Simulation summary

Br2-induced Ge–Ge bond oxidation in a GeH2(GeH3)-GeH3 cluster modeling elemental Ge under aqueous conditions, 3 further explicit waters, etchant at 1 mol/L, one-step oxidation / r2SCAN-D4/SMD//B3LYP-D4 (remark: this method missed its lab check; the change with temperature is unreliable; ωB97M-V's barriers for Ge and SiGe are far above those from measured etch rates) / log10 of the Eyring rate per bond in s⁻¹ (80 °C, 1 mol/L of etchant) 2.3
the reaction Ta(CH3)3Cl2* → Ta(CH3)2Cl2* + CH3* on Si-terminated TaSi2(10-12) precovered with 3.9 N(CH3)2 per nm², 1.53 nm² cell / optB88-vdW//rev-vdW-DF2 (remark: the same calculation in rev-vdW-DF2 missed its lab check on clean surfaces' barriers; the layer rearranges into a higher form than its reference, and a lower one may exist; getting through the layer probably has a higher barrier; it binds differently on the clean surface) / energy of the transition state less that on the clean surface, both relative to the gas 2.62 eV
reaction Al(N(CH3)2)2(dmap)* → Al(N(CH3)2)2* + dmap* on Al-terminated Ni2Al3(10-11), dmap: 1-dimethylamino-2-propoxide / rev-vdW-DF2 (remark: this method missed its lab check; the barrier may be too low, as DFT didn't follow the whole path) / activation barrier from the adsorbed reactant 0.58 eV / energy of the transition state relative to the gas-phase reactant -2.47 eV
monoclinic HfO2 [P21/c], aluminum dopant on a hafnium site complexed with an interstitial copper atom (Al_Hf–Cu_i), charge +1, spin 1/2, about C1 symmetry, nucleus: O with 1 Cu at 1.92 Å and 3 Hf at 2.12 to 2.18 Å, 1.92 Å from the atom with the most spin / hybrid DFT (HSE06) / principal ¹⁷O hyperfine value (smallest in size) -14.5 MHz / principal ¹⁷O hyperfine value (middle in size) -14.7 MHz / principal ¹⁷O hyperfine value (largest in size) -56.1 MHz / core-polarization part of the isotropic ¹⁷O hyperfine coupling 10.7 MHz
short-circuited TiC(111)/ZrO2(001)/TiC(111) capacitor with a polar Pca2_1 film and C-terminated electrodes, 8 cation planes thick, rock-salt TiC strained to fit the film, single domain, polarization counted from cubic fluorite, polarity named as it started / r2SCAN+rVV10 (remark: not checked against measurements) / mean out-of-plane polar cation-anion offset in the bulk 0.29 Å
ordered Hf0.5Zr0.5O2 [Pc], strontium dopant on a hafnium site complexed with a strontium dopant on a hafnium site (Sr_Hf–Sr_Hf), polar orthorhombic phase, Hf and Zr in alternate (001) planes, charge -1, spin 1/2, about C1 symmetry, nucleus: Hf with 7 O at 2.04 to 2.28 Å, 3.11 Å from the atom with the most spin / r2SCAN on HSE06 geometries (remark: this charge is never the stable one; the isotropic part lacks core polarization) / isotropic ¹⁷⁷Hf hyperfine coupling a -5.49 MHz / axial ¹⁷⁷Hf hyperfine coupling b (A∥ = a + 2b) -0.29 MHz
amorphous In-Zn oxide (In:Zn = 2:1), O atom (bonded to 3 In and 1 Zn; 2.61 Å from the defect) at interstitial H (charge -1; as H on metal; nearest metals Zn at 1.7 Å, In at 2.1 Å, In at 2.2 Å, In at 3.0 Å and In at 3.0 Å) / HSE06 on r2SCAN geometries (remark: such values missed their lab check; a learned potential made the glass; usually not the lowest form at this charge) / quadrupole coupling C_Q of ¹⁷O -3.27 MHz
amorphous In-Ga oxide (In:Ga = 1:2), O atom (neighbours Ga at 1.81 Å (which has 4 O), Ga at 1.87 Å (4 O), In at 2.20 Å (6 O)), defect-free, quenched sample 6, 1 eV broadening, energy scale calibrated to ZnO's measured peak / LAK with a full core hole on r2SCAN geometries (remark: such values missed their lab check; a learned potential made the glass) / onset of the O K-edge absorption (where the cross-section reaches 0.25 Mb) 532.45 eV / centroid of the O K-edge absorption (over 528 to 548 eV) 538.29 eV / peak energy of the O K-edge absorption (1st of 3 peaks) 534.1 eV / peak energy of the O K-edge absorption (2nd of 3 peaks) 535.9 eV / peak energy of the O K-edge absorption (3rd of 3 peaks) 538.8 eV